DFT results

Q: What does LAK give for ordered Sn0.25Ge0.75 (P-4m2)?
A: The formation energy is 0.1 eV per atom.

Q: What does SevenNet-0 (machine-learned potential) give for Ti3SSe5 (P3m1) (remark: doubtful: it includes the strain energy of another functional's geometry)?
A: The formation energy is -1.2 eV per atom.

Q: What does r²SCAN+rVV10 give for ordered Hf0.25Ti0.25Zr0.5O2 (C222) (remark: doubtful: it includes the strain energy of another functional's geometry)?
A: The formation energy is -3.7 eV per atom.

Task: estimate the PBE result for Mg2CdZn3Te6 (P3m1) (remark: doubtful: it includes the strain energy of another functional's geometry).
Answer: formation energy -0.6 eV per atom